First-principles data

gas-phase addition Nb((CH3)3CN)(N(CH3)2)3 + SiH4 → NbH(SiH3NC(CH3)3)(N(CH3)2)3 by transition-state theory with Eckart tunneling on ωB97M-V//ωB97X-D3(BJ) (remark: not checked against measurements; may be far slower at low pressure) → log10 of the per-collision reaction probability at 100 °C in the high-pressure limit -13.9, log10 of the per-collision reaction probability at 200 °C in the high-pressure limit -12.0, log10 of the per-collision reaction probability at 300 °C in the high-pressure limit -10.8, log10 of the per-collision reaction probability at 400 °C in the high-pressure limit -9.9
gas-phase formation of WHF5 and SiH3SiH2F from WF6 and Si2H6 via ligand exchange by transition-state theory with Eckart tunneling on ωB97M-V//ωB97X-D3(BJ) (remark: not checked against measurements) → log10 of the per-collision reaction probability at 100 °C in the high-pressure limit -20.3, log10 of the per-collision reaction probability at 200 °C in the high-pressure limit -17.0, log10 of the per-collision reaction probability at 300 °C in the high-pressure limit -14.8, log10 of the per-collision reaction probability at 400 °C in the high-pressure limit -13.3
bare Co(0001) surface, reaction MoO2Cl2 → MoO2Cl* + Cl* at a full inhibitor layer of (dimethylamino)trimethylsilane (bound by SiMe3(NMe2) → SiC5H14N* + ½ H2; 2.0 per nm²), less one molecule per cell,, 1.47 nm² supercell, gas pressure 10 Pa by transition-state theory on optB88-vdW//r²SCAN+rVV10 (remark: not checked against measurements; an upper limit; with estimated vibrations) → log10 of the reactive uptake coefficient at 400 °C 0.0
amorphous MoO3 with an OH density of 4.1 nm⁻², as a model of native Mo oxide, reaction O-H* + Hf(MeCp)2Me(OMe) → O-Hf(MeCp)2Me* + MeOH (Hf(MeCp)2Me(OMe) = methoxo(methyl)bis(methylcyclopentadienyl)hafnium), 1.46 nm² supercell, gas pressure 10 Pa by transition-state theory on r²SCAN+rVV10 (remark: this method missed its lab check on sticking probabilities; a lower, reacted state exists; an upper limit; from a constrained structure, not a true saddle; one patch of a glass that a learned potential made; with estimated vibrations) → log10 of the reactive uptake coefficient at 250 °C -0.2
exchange reaction Si(CH3)3(N(CH3)2) (g) + Si2H6 (g) → SiH(CH3)2(N(CH3)2) (g) + CH3SiH2SiH3 (g) by transition-state theory with Eckart tunneling on ωB97M-V//ωB97X-D3(BJ) (remark: not checked against measurements) → log10 of the per-collision reaction probability at 100 °C in the high-pressure limit -45.3, log10 of the per-collision reaction probability at 200 °C in the high-pressure limit -37.1, log10 of the per-collision reaction probability at 300 °C in the high-pressure limit -31.8, log10 of the per-collision reaction probability at 400 °C in the high-pressure limit -28.0
the gas-phase reaction Al(CH3)3 + SiF(OH)(OSiH3)2 → Al(OSiF(OSiH3)2)(CH3)2 + CH4, second reactant: a molecular model of a silanol beside a fluoride; surface modeled: silica by transition-state theory with Eckart tunneling on ωB97M-V//ωB97X-D3(BJ) (remark: not checked against measurements; overstated, as the saddle lies below the reactants) → log10 of the per-collision reaction probability at 100 °C in the high-pressure limit -3.7, log10 of the per-collision reaction probability at 200 °C in the high-pressure limit -4.4, log10 of the per-collision reaction probability at 300 °C in the high-pressure limit -4.8, log10 of the per-collision reaction probability at 400 °C in the high-pressure limit -5.1
bare Ru(0001) surface, reaction Et2S2 → C2H5S* + C2H5S* (Et2S2 = diethyl disulfide), 1.01 nm² supercell, gas pressure 10 Pa by transition-state theory on rev-vdW-DF2//r²SCAN+rVV10 (remark: this method missed its lab check on sticking probabilities; an upper limit; no saddle was found) → log10 of the reactive uptake coefficient at 250 °C 0.0
amorphous HfO2 with 6.7×10¹⁴ OH/cm², reaction O-H* + ZrCl4 → O-ZrCl3* + HCl, 1.19 nm² supercell, gas pressure 10 Pa by transition-state theory on rev-vdW-DF2//r²SCAN+rVV10 (remark: this method missed its lab check on sticking probabilities; one patch of a glass that a learned potential made; with estimated vibrations) → log10 of the reactive uptake coefficient at 250 °C 0.0
gas-phase silylation reaction MoO2Cl2 + SiH4 → MoO2(SiH3)Cl + HCl by transition-state theory with Eckart tunneling on ωB97M-V//ωB97X-D3(BJ) (remark: not checked against measurements) → log10 of the per-collision reaction probability at 100 °C in the high-pressure limit -27.1, log10 of the per-collision reaction probability at 200 °C in the high-pressure limit -22.1, log10 of the per-collision reaction probability at 300 °C in the high-pressure limit -18.7, log10 of the per-collision reaction probability at 400 °C in the high-pressure limit -16.4
gas-phase silylation Rh(EtCp)(CO)2 + SiH4 → Rh(SiH3)(CO)2 + EtCpH, EtCpH: 1-ethylcyclopentadiene by transition-state theory with Eckart tunneling on ωB97M-V//ωB97X-D3(BJ) (remark: not checked against measurements; part of the path wasn't followed, so the barrier may be higher) → log10 of the per-collision reaction probability at 100 °C in the high-pressure limit -23.7, log10 of the per-collision reaction probability at 200 °C in the high-pressure limit -19.6, log10 of the per-collision reaction probability at 300 °C in the high-pressure limit -16.8, log10 of the per-collision reaction probability at 400 °C in the high-pressure limit -14.8
gas-phase formation of Rh(CH3)F5 and Al(CH3)2F from RhF6 and Al(CH3)3 via ligand exchange by transition-state theory with Eckart tunneling on ωB97M-V//ωB97X-D3(BJ) (remark: not checked against measurements; in ωB97M-V at 300 °C it's limited by collisions, so only an upper bound; one step's saddle wasn't found in DFT; overstated, as the saddle lies below the reactants; the pair may be trapped as a complex) → log10 of the per-collision reaction probability at 100 °C in the high-pressure limit 0.0, log10 of the per-collision reaction probability at 200 °C in the high-pressure limit 0.0, log10 of the per-collision reaction probability at 300 °C in the high-pressure limit 0.0, log10 of the per-collision reaction probability at 400 °C in the high-pressure limit 0.0
gas-phase reaction HfCp2Cl2 + SiH3OSiOSiH3 → Hf(SiCl(OSiH3)2)Cp2Cl, second reactant: a molecular model of a twofold Si, which is a silylene; surface modeled: silica by transition-state theory with Eckart tunneling on ωB97M-V//ωB97X-D3(BJ) (remark: not checked against measurements; overstated, as the saddle lies below the reactants) → log10 of the per-collision reaction probability at 100 °C in the high-pressure limit -4.4, log10 of the per-collision reaction probability at 200 °C in the high-pressure limit -4.9, log10 of the per-collision reaction probability at 300 °C in the high-pressure limit -5.3, log10 of the per-collision reaction probability at 400 °C in the high-pressure limit -5.5
bare Pt(111) surface, reaction [C4H9S]* + HfCl4 → Cl* + [C4H9S]HfCl3 at a full inhibitor layer of butanethiol (bound by BuSH → C4H9S* + ½ H2; 5.4 per nm²), less one molecule per cell,, 1.67 nm² supercell, gas pressure 10 Pa by transition-state theory on optB88-vdW//r²SCAN+rVV10 (remark: not checked against measurements; no saddle was found; the products lie above the transition state; with estimated vibrations) → log10 of the reactive uptake coefficient at 250 °C -6.1
abstraction reaction SiH2I2 + Cl → SiHI2 + HCl in the gas phase by transition-state theory with Eckart tunneling on ωB97M-V//ωB97X-D3(BJ) (remark: a lower saddle may exist; overstated, as the saddle lies below the reactants) → log10 of the per-collision reaction probability at 100 °C in the high-pressure limit -1.7, log10 of the per-collision reaction probability at 200 °C in the high-pressure limit -1.8, log10 of the per-collision reaction probability at 300 °C in the high-pressure limit -1.9, log10 of the per-collision reaction probability at 400 °C in the high-pressure limit -1.9
gas-phase silylation reaction Al(CH3)3 + SiH2Cl2 → Al(SiHCl2)(CH3)2 + CH4 by transition-state theory with Eckart tunneling on ωB97M-V//ωB97X-D3(BJ) (remark: not checked against measurements) → log10 of the per-collision reaction probability at 100 °C in the high-pressure limit -22.8, log10 of the per-collision reaction probability at 200 °C in the high-pressure limit -19.2, log10 of the per-collision reaction probability at 300 °C in the high-pressure limit -16.7, log10 of the per-collision reaction probability at 400 °C in the high-pressure limit -15.0
the gas-phase ligand exchange TaI5 + Al(C2H5)3 → Ta(C2H5)I4 + Al(C2H5)2I by transition-state theory with Eckart tunneling on ωB97M-V//ωB97X-D3(BJ) (remark: not checked against measurements; overstated, as the saddle lies below the reactants) → log10 of the per-collision reaction probability at 100 °C in the high-pressure limit -2.5, log10 of the per-collision reaction probability at 200 °C in the high-pressure limit -3.5, log10 of the per-collision reaction probability at 300 °C in the high-pressure limit -4.1, log10 of the per-collision reaction probability at 400 °C in the high-pressure limit -4.5
gas-phase silylation reaction GeCl4 + Si2H6 → GeCl3SiH3 + SiH3Cl by transition-state theory with Eckart tunneling on ωB97M-V//ωB97X-D3(BJ) (remark: not checked against measurements) → log10 of the per-collision reaction probability at 100 °C in the high-pressure limit -35.9, log10 of the per-collision reaction probability at 200 °C in the high-pressure limit -29.3, log10 of the per-collision reaction probability at 300 °C in the high-pressure limit -25.0, log10 of the per-collision reaction probability at 400 °C in the high-pressure limit -21.9
bare Mo(110), reaction Mo(C6H6)2 → C12H11Mo* + H* (by C-H scission) at a full inhibitor layer of (dimethylamino)trimethylsilane (bound by SiMe3(NMe2) → SiC5H14N* + ½ H2; 2.0 per nm²), 1.54 nm² cell, gas at 10 Pa by transition-state theory on optB88-vdW//r²SCAN+rVV10 (remark: not checked against measurements; a structure isn't fully relaxed; an unconfirmed saddle; the inhibitors move aside, over an unknown barrier; with estimated vibrations) → log10 of the reactive uptake coefficient at 250 °C -7.8
Rh(acac)(cod) + SiH4 → RhH(SiH3)(acac)(cod) (oxidative addition, gas phase), acac: acetylacetonate, cod: 1,5-cyclooctadiene by transition-state theory with Eckart tunneling on ωB97M-V//ωB97X-D3(BJ) (remark: this method missed its lab check on rates; may be far slower at low pressure) → log10 of the per-collision reaction probability at 100 °C in the high-pressure limit -9.0, log10 of the per-collision reaction probability at 200 °C in the high-pressure limit -8.0, log10 of the per-collision reaction probability at 300 °C in the high-pressure limit -7.4, log10 of the per-collision reaction probability at 400 °C in the high-pressure limit -6.9
gas-phase formation of SiHCl2N(CH3)2 and SiH3Cl from SiHCl3 and SiH3N(CH3)2 via ligand exchange by transition-state theory with Eckart tunneling on ωB97M-V//ωB97X-D3(BJ) (remark: not checked against measurements; part of the path wasn't followed, so the barrier may be higher) → log10 of the per-collision reaction probability at 100 °C in the high-pressure limit -13.6, log10 of the per-collision reaction probability at 200 °C in the high-pressure limit -12.1, log10 of the per-collision reaction probability at 300 °C in the high-pressure limit -11.2, log10 of the per-collision reaction probability at 400 °C in the high-pressure limit -10.5
bare Ta(110) surface, reaction HfCl4 → HfCl2* + Cl* + Cl* (in which further bonds part too), 1.23 nm² supercell, gas pressure 10 Pa by transition-state theory on r²SCAN+rVV10 (remark: this method missed its lab check on sticking probabilities; a higher saddle may lie on the way) → log10 of the reactive uptake coefficient at 250 °C 0.0
gas-phase reaction Si(CH3)3(N(CH3)2) + Si(OOH)(OSiH3)3 → Si(CH3)3(OOSi(OSiH3)3) + HN(CH3)2, second reactant: a molecular model of a hydroperoxide; surface modeled: silica by transition-state theory with Eckart tunneling on ωB97M-V//ωB97X-D3(BJ) (remark: not checked against measurements; part of the path wasn't followed, so the barrier may be higher; overstated, as the saddle lies below the reactants) → log10 of the per-collision reaction probability at 100 °C in the high-pressure limit -8.2, log10 of the per-collision reaction probability at 200 °C in the high-pressure limit -8.4, log10 of the per-collision reaction probability at 300 °C in the high-pressure limit -8.5, log10 of the per-collision reaction probability at 400 °C in the high-pressure limit -8.5
the gas-phase ligand exchange RuCl4 + SiH3N(CH3)2 → Ru(N(CH3)2)Cl3 + SiH3Cl by transition-state theory with Eckart tunneling on ωB97M-V//ωB97X-D3(BJ) (ωB97X-V for some structures) (remark: not checked against measurements; a ground state's spin is unsure; overstated, as the saddle lies below the reactants) → log10 of the per-collision reaction probability at 100 °C in the high-pressure limit -2.0, log10 of the per-collision reaction probability at 200 °C in the high-pressure limit -2.9, log10 of the per-collision reaction probability at 300 °C in the high-pressure limit -3.5, log10 of the per-collision reaction probability at 400 °C in the high-pressure limit -3.9
vapor-phase ligand redistribution MoF6 + Al(N(CH3)2)3 → Mo(N(CH3)2)F5 + Al(N(CH3)2)2F by transition-state theory with Eckart tunneling on ωB97M-V//ωB97X-D3(BJ) (remark: not checked against measurements; overstated, as the saddle lies below the reactants) → log10 of the per-collision reaction probability at 100 °C in the high-pressure limit -4.4, log10 of the per-collision reaction probability at 200 °C in the high-pressure limit -4.6, log10 of the per-collision reaction probability at 300 °C in the high-pressure limit -4.7, log10 of the per-collision reaction probability at 400 °C in the high-pressure limit -4.7